Computed values

beta-Ga2O3 in C2/m, Si on Ga's site next to interstitial H, charge 0, on the Ga site with 4 O at 1.84 to 1.87 Å, atom: O with 1 Si at 1.73 Å and 3 Ga at 2.06 to 2.26 Å, 1.7 Å from the defect
functional: HSE06 ΔSCF on r2SCAN geometries
remark: such values missed their lab check
core-level O 1s binding-energy shift (relative to the same site in the perfect crystal): 0.02 eV
core-level O 1s binding-energy shift (relative to the mean over O's sites in the perfect crystal): 0.12 eV

amorphous multicomponent oxide with In, Ga and Zn cations in a mole ratio of 2:1:1, O atom (neighbours Ga at 1.82 Å (which has 4 O), Zn at 1.94 Å (3 O), Zn at 1.95 Å (5 O); 2.73 Å from the defect) at interstitial H (charge -1; as H on metal; nearest metals Zn at 1.6 Å, Ga at 1.8 Å, In at 3.0 Å, In at 3.2 Å and Zn at 3.3 Å)
functional: LAK ΔSCF on r2SCAN geometries
remark: not checked against measurements; a learned potential made the glass; usually not the lowest form at this charge; without the cell's charged background, about 0.2 eV higher per unit of positive charge
core-level O 1s binding-energy shift (relative to its element's mean in the defect-free film): -0.57 eV

clean Ru(0001) surface, O atom (in CO; bonded to C) of the adsorbed product of the step Ni(CO)4 → Ni(CO)3* + CO*, adsorption density 0.99 nm⁻²
functional: r2SCAN ΔSCF on r2SCAN+rVV10 geometries
remark: not checked against measurements; the product may have lower forms
core-level O 1s binding-energy shift (relative to O bonded to C in gaseous Ni(CO)4, after adding the adsorbate-free surface's work function): -3.56 eV
initial-state part of the O 1s shift (relative to O bonded to C in gaseous Ni(CO)4, after adding the adsorbate-free surface's work function): -0.73 eV
final-state (screening) part of the O 1s shift (relative to O bonded to C in gaseous Ni(CO)4, after adding the adsorbate-free surface's work function): -2.83 eV

Si(001) with an overlayer of Si4O5N2, O atom (bonded to 1 B at 1.37 Å and 1 Si at 1.68 Å with an angle of 150°; bonded to the added B; 0.7 Å into the amorphous Si4O5N2 from the interface) at a Si dangling bond (backed by two N and one O) with B in place of the Si (charge 0; 1.6 Å into the amorphous Si4O5N2 from the interface) in a stack
functional: r2SCAN ΔSCF on HSE06 geometries
remark: atoms' shifts narrowly missed their lab check; one small model of the interface
core-level O 1s binding-energy shift (relative to the same atom without the defect): 0.32 eV

amorphous multicomponent oxide with In, Ga and Zn cations in a mole ratio of 5:1:3, O atom (neighbours Ga at 1.82 Å (which has 4 O), In at 2.19 Å (6 O), In at 2.21 Å (6 O); 2.72 Å from the defect) at an O vacancy holding one H (charge +1; as H on metal; the missing O was bonded to 2 In and 1 Zn; nearest metals In at 2.1 Å, In at 2.1 Å, Zn at 2.2 Å, In at 3.2 Å and Zn at 3.2 Å)
functional: r2SCAN ΔSCF
remark: not checked against measurements; a learned potential made the glass; without the cell's charged background, about 0.2 eV higher per unit of positive charge
core-level O 1s binding-energy shift (relative to its element's mean in the defect-free film): 0.21 eV

m-HfO2(001) on a-SiO2, O atom (bonded to 3 Si at 1.77 to 1.81 Å; 4.0 Å from the defect's centre; 4.0 Å into the amorphous SiO2 from the interface) at an O vacancy (charge +2; 3.5 Å into the amorphous SiO2 from the interface) in a stack
functional: HSE06 ΔSCF
remark: atoms' shifts narrowly missed their lab check; one small model of the interface; includes a wider rearrangement of the stack; atoms move off their sites; includes this model's interface dipole; not converged with the cell's size
core-level O 1s binding-energy shift (relative to the mean line inside the monoclinic HfO2 without the defect): 4.30 eV

InGaZnO4 in a low-density amorphous state at 5.53 g/cm³, O atom (neighbours Ga at 1.82 Å (which has 4 O), In at 2.04 Å (5 O), In at 2.26 Å (4 O); 3.21 Å from the defect) at an O vacancy (charge 0; the missing O was bonded to 2 In and 1 Ga; nearest metals In at 1.9 Å, In at 2.0 Å, Ga at 2.9 Å, Zn at 3.9 Å and Zn at 4.0 Å)
functional: r2SCAN ΔSCF
remark: not checked against measurements; a learned potential made the glass
core-level O 1s binding-energy shift (relative to its element's mean in the defect-free film): -0.61 eV

m-HfO2(010) with TiN(001) top and bottom electrodes and 3.7 additional O atoms per nm², O atom (bonded to 1 H at 0.97 Å, 1 Ti at 2.05 Å and 1 Hf at 2.06 Å; bonded to the added H; 2.0 Å into the monoclinic HfO2(010) from the electrode's outer plane) at interstitial H (2.2 Å into the monoclinic HfO2(010) from the electrode's outer plane) in a stack
functional: PBEsol ΔSCF on r2SCAN geometries
remark: atoms' shifts narrowly missed their lab check; one small model of the interface; the shift's zero is unsure by a few tenths of an eV
core-level O 1s binding-energy shift (relative to the mean line 3 to 5.5 Å from the metal in the monoclinic HfO2(010) without the defect): 0.90 eV
initial-state part of the O 1s shift (relative to the mean line 3 to 5.5 Å from the metal in the monoclinic HfO2(010) without the defect): 0.59 eV
final-state (screening) part of the O 1s shift (relative to the mean line 3 to 5.5 Å from the metal in the monoclinic HfO2(010) without the defect): 0.31 eV